First-principles data

Zr8Si (I4/mmm, no. 139) by DFT-PBEsol -> heat of formation -0.18 eV atom⁻¹
Ni2LaPN (Cmcm, no. 63) by DFT-r2SCAN -> heat of formation -0.97 eV atom⁻¹
RbKGeI4 (Cmcm, no. 63) by PBEsol+D3 (remark: doubtful: it includes the strain energy of another functional's geometry) -> heat of formation -1.49 eV atom⁻¹
Ag2SiS3 (P21/c, no. 14) by SevenNet-l3i5 (machine-learned potential) -> heat of formation -0.38 eV atom⁻¹
InPdZr6 (I4/mmm, no. 139) by DFT-HSE06 (remark: doubtful: it includes the strain energy of another functional's geometry) -> heat of formation -0.27 eV atom⁻¹
WNb11 (Immm, no. 71) by PET-OMat-S (machine-learned potential) -> heat of formation 0.00 eV atom⁻¹
chalcopyrite copper thiogallate by DFT-PBEsol -> heat of formation -0.62 eV atom⁻¹
Ga3Al5As6Sb2 (R3m) by PET-MAD-S 1.6 (machine-learned potential) -> heat of formation -0.44 eV atom⁻¹
Pb11SnAu2Ni6 (Pm, no. 6) by DFT-PBEsol -> heat of formation 0.04 eV atom⁻¹
Cu3SbTe3Se (Cm, no. 8) by SG4 (remark: doubtful: it includes the strain energy of another functional's geometry) -> heat of formation -0.02 eV atom⁻¹
Ag2RuV (P4/nmm, no. 129) by DFT-r2SCAN -> heat of formation -0.07 eV atom⁻¹
NbW2CN2 (Amm2) by WC (remark: doubtful: it includes the strain energy of another functional's geometry) -> heat of formation -0.69 eV atom⁻¹